{"compound": "Ru3Rh", "space_group": "Pm-3m", "method": "DFT (r2SCAN)", "remark": "doubtful", "alloy formation energy referenced to the Fm-3m phases of rhodium and ruthenium [meV/atom]": -8.992}